Computed values

When C7H15NO3 (space group P21) is calculated with r2SCAN+rVV10, the mean Bader charge (C) is 0.45 e, the mean Bader charge (H) is 0.11 e, the mean Bader charge (O) is -1.27 e and the mean Bader charge (N) is -1.03 e. When cesium sulfamate (space group No. 62) is calculated with r2SCAN meta-GGA, the mean Bader charge (Cs) is 0.92 e, the mean Bader charge (N) is -1.36 e, the mean Bader charge (H) is 0.44 e, the mean Bader charge (S) is 3.87 e and the mean Bader charge (O) is -1.43 e. We ran r2SCAN+rVV10 on KNaCl2 (space group R-3m) and found that its mean Bader charge (K) is 0.84 e, its mean Bader charge (Na) is 0.89 e and its mean Bader charge (Cl) is -0.86 e. When La<sub>8</sub>Bi<sub>3</sub>SbTe<sub>4</sub> (space group No. 166) is calculated with r2SCAN+rVV10, the mean Bader charge (La) is 1.54 e, the mean Bader charge (Bi) is -1.63 e, the mean Bader charge (Sb) is -1.73 e and the mean Bader charge (Te) is -1.42 e. We ran r2SCAN meta-GGA on TmV6Sn6 (space group P6/mmm) and found that its mean Bader charge (Tm) is 1.47 e, its mean Bader charge (V) is 0.52 e and its mean Bader charge (Sn) is -0.77 e. When NbNi<sub>6</sub>Ge (space group No. 187) is calculated with r2SCAN meta-GGA, the mean Bader charge (Nb) is 1.23 e, the mean Bader charge (Ni) is -0.24 e and the mean Bader charge (Ge) is 0.21 e. When C<sub>5</sub>H<sub>6</sub>F<sub>6</sub>O<sub>2</sub> (space group No. 1) is calculated with r2SCAN+rVV10, the mean Bader charge (C) is 0.95 e, the mean Bader charge (H) is 0.27 e, the mean Bader charge (O) is -1.18 e and the mean Bader charge (F) is -0.67 e. When Na3CoO3 (space group P-1) is calculated with r2SCAN+U, the mean Bader charge (Na) is 0.86 e, the mean Bader charge (Co) is 1.48 e and the mean Bader charge (O) is -1.35 e. We ran r2SCAN+U on Ca8Mn5Ti3O24 (space group P4/mmm) and found that its mean Bader charge (Ca) is 1.64 e, its mean Bader charge (Mn) is 2.05 e, its mean Bader charge (Ti) is 2.38 e and its mean Bader charge (O) is -1.27 e. We ran r2SCAN meta-GGA on Sr<sub>2</sub>Au<sub>5</sub>Al (space group No. 107) and found that its mean Bader charge (Sr) is 1.48 e, its mean Bader charge (Au) is -0.99 e and its mean Bader charge (Al) is 1.97 e. When Rb<sub>8</sub>O<sub>3</sub>Br<sub>2</sub> (space group No. 186) is calculated with r2SCAN+rVV10, the mean Bader charge (Rb) is 0.77 e, the mean Bader charge (O) is -1.49 e and the mean Bader charge (Br) is -0.86 e. We ran r2SCAN meta-GGA on Ba<sub>3</sub>Si<sub>6</sub>O<sub>9</sub>N<sub>4</sub> (space group No. 143) and found that its mean Bader charge (Ba) is 1.65 e, its mean Bader charge (Si) is 3.26 e, its mean Bader charge (O) is -1.65 e and its mean Bader charge (N) is -2.42 e.